First-principles data

HSE06 on r2SCAN geometries gives an O atom (bonded to 1 In and 2 Ga; 3.85 Å from the defect) at interstitial H (charge -1; as a hydroxyl; nearest metals Ga at 2.7 Å, In at 2.8 Å, In at 2.8 Å, Zn at 2.9 Å and In at 2.9 Å) in amorphous InGaZnO4 (remark: such values missed their lab check; a learned potential made the glass; it may ionize in a larger cell; metals trap two of the electrons, and in HSE06 such forms are almost never as stable as charge +1) a quadrupole coupling C_Q of ¹⁷O of 5.64 MHz.